First-principles data

AM05 predicts that hexagonal Nb3AlC2 [P6_3/mmc, no. 194] has a density of states within about 0.4 eV of the Fermi level of 0.283 states/eV per atom.
PBEsol gives triclinic SrGaB2S2O4 [P-1, no. 2] a density of states within about 0.4 eV of the Fermi level of 0.082 states/eV per atom, a shear modulus (Hill average) of 41.08 GPa, a Young's modulus (Hill average) of 105.9 GPa, a highest zone-centre vibration of the computed cell of 1383 cm⁻¹, a Poisson's ratio (Hill average) of 0.289 and a longitudinal speed of sound in a polycrystal of 6.074 km/s.
BEEF-vdW gives monoclinic Ti2BiSbAs2 [Cm, no. 8] a density of states within about 0.4 eV of the Fermi level of 0.419 states/eV per atom and an energy of mixing from Ti2BiSb3 and Ti2BiAs3 in the Fmm2 structure of 7.645 meV/atom.
PBEsol predicts that monoclinic Zr6Al2GaN3 [C2/m, no. 12] has a density of states within about 0.4 eV of the Fermi level of 0.371 states/eV per atom, a shear modulus (Hill average) of 84.13 GPa, a Young's modulus (Hill average) of 212.2 GPa, a highest zone-centre vibration of the computed cell of 530.4 cm⁻¹, an energy of mixing from Zr2GaN and Zr2AlN in the R-3m structure of 3.288 meV/atom and a Poisson's ratio (Hill average) of 0.261.
PBEsol predicts that cubic Pt6MgAl [Fm-3m, no. 225] has a density of states within about 0.4 eV of the Fermi level of 0.646 states/eV per atom, a shear modulus (Hill average) of 101.3 GPa, a Young's modulus (Hill average) of 265.6 GPa, a highest zone-centre vibration of the computed cell of 294.8 cm⁻¹, an energy of mixing from Pt3Al and Pt3Mg in the I4/mcm structure of -2.312 meV/atom and a Poisson's ratio (Hill average) of 0.311.
HISS predicts that trigonal Hf2TiPt9 [P-3m1, no. 164] has a density of states within about 0.4 eV of the Fermi level of 0.241 states/eV per atom.
r2SCAN predicts that triclinic Sr2MgAlIn2 [P1, no. 1] has a density of states within about 0.4 eV of the Fermi level of 0.394 states/eV per atom.
WC predicts that VZn3 [Fmmm] has a density of states within about 0.4 eV of the Fermi level of 0.724 states/eV per atom, a spin polarisation near the Fermi level of 57.07 % and a largest spin moment on one atom of 1.925 μB.
r2SCAN predicts that VF3 [Pm-3m] (remark: doubtful: the run may have ended in a false, metastable or unconverged electronic or spin state) has a density of states within about 0.4 eV of the Fermi level of 0.610 states/eV per atom.
OFR2 gives tetragonal Ba6InGaO10 [I-42m, no. 121] (under biaxial strain of -1.5% in the (001) plane) a density of states within about 0.4 eV of the Fermi level of 1.066 states/eV per atom.
LDA predicts that tetragonal Zr2Ti [I4/mmm, no. 139] has a density of states within about 0.4 eV of the Fermi level of 1.665 states/eV per atom.
PBEsol gives orthorhombic CaAuZn2Sn [Fmm2, no. 42] a density of states within about 0.4 eV of the Fermi level of 0.430 states/eV per atom.
r2SCAN predicts that ZrSc5Ru2Pt4 [I4/mmm] has a density of states within about 0.4 eV of the Fermi level of 0.510 states/eV per atom, a highest zone-centre vibration of the computed cell of 322.3 cm⁻¹ and an energy of mixing from Sc3RuPt2 and Zr3RuPt2 in the P4/mmm structure of 19.47 meV/atom.
AM05 predicts that orthorhombic ZrRh2Ga [Immm, no. 71] has a density of states within about 0.4 eV of the Fermi level of 0.326 states/eV per atom.
MS-PBEl gives orthorhombic LaPdInGa2 [F222, no. 22] a density of states within about 0.4 eV of the Fermi level of 0.456 states/eV per atom.
LDA gives hexagonal TaMoN2 [P-6, no. 174] a density of states within about 0.4 eV of the Fermi level of 0.460 states/eV per atom.
GAM gives Ti5Si [Cmmm] a density of states within about 0.4 eV of the Fermi level of 1.372 states/eV per atom.
optB88-vdW predicts that monoclinic Ti4RuIrSi4 [C2/m, no. 12] has a density of states within about 0.4 eV of the Fermi level of 0.763 states/eV per atom and an energy of mixing from Ti2IrSi2 and Ti2RuSi2 in the Immm structure of -0.192 meV/atom.
LDA (VWN) predicts that Nb5Ir [P2/m] has a density of states within about 0.4 eV of the Fermi level of 0.795 states/eV per atom.
LAK gives triclinic FeN4 [P-1, no. 2] (remark: doubtful: the average over energy may be far from the value at the Fermi level itself, and can even change the other way) a density of states within about 0.4 eV of the Fermi level of 0.165 states/eV per atom.
LDA predicts that orthorhombic PdAgO2 [Pmmm, no. 47] has a density of states within about 0.4 eV of the Fermi level of 0.402 states/eV per atom.
GAM gives monoclinic AgBSe2 [C2/m, no. 12] a density of states within about 0.4 eV of the Fermi level of 0.413 states/eV per atom.
mTASK gives rhombohedral KZrTe2 [R3m, no. 160] a density of states within about 0.4 eV of the Fermi level of 0.486 states/eV per atom.
r2SCAN predicts that monoclinic ordered Zr0.5Ti0.5Te3 [Pm, no. 6] has a density of states within about 0.4 eV of the Fermi level of 0.281 states/eV per atom.
optB88-vdW gives Pt3Pd6TlCd2 [C2/m] a density of states within about 0.4 eV of the Fermi level of 0.822 states/eV per atom.
LAK predicts that orthorhombic FePt [Fddd, no. 70] has a density of states within about 0.4 eV of the Fermi level of 0.600 states/eV per atom, a spin polarisation near the Fermi level of -60.72 % and a largest spin moment on one atom of 3.318 μB. Measurements on FePt (chemically ordered) find an ordered moment of 2.8 μB (for Fe, neutron diffraction).
HLE17 predicts that tetragonal W3TiSi8 [P4/mmm, no. 123] has a density of states within about 0.4 eV of the Fermi level of 0.249 states/eV per atom.
mBEEF gives trigonal Nb2MoRu9 [P-3m1, no. 164] a density of states within about 0.4 eV of the Fermi level of 0.993 states/eV per atom.
r2SCAN predicts that hexagonal WP [P-6m2, no. 187] has a density of states within about 0.4 eV of the Fermi level of 0.374 states/eV per atom, a shear modulus (Hill average) of 155.3 GPa, a Young's modulus (Hill average) of 387.2 GPa, an elastic constant C11 of 400.2 GPa, an elastic constant C12 of 140.6 GPa and an elastic constant C13 of 172.5 GPa.
HSE06 gives tetragonal Nb2Mo [P4/mmm, no. 123] a density of states within about 0.4 eV of the Fermi level of 0.799 states/eV per atom and a highest zone-centre vibration of the computed cell of 258.1 cm⁻¹.
HSE06 predicts that rhombohedral NiPt2Te6 [R-3, no. 148] has a density of states within about 0.4 eV of the Fermi level of 0.331 states/eV per atom.
revTPSS predicts that B2 RuGa has a density of states within about 0.4 eV of the Fermi level of 0.830 states/eV per atom.